First-principles data

When neutral Si_Ni (site 1 of 3) in Ca2Ni4AlSi3 in P-4m2 (30-atom cell) is calculated with r2SCAN, the mean outward shift of the defect site's first shell of neighbours is 0.100 Å and the largest shift of a host atom is 0.111 Å.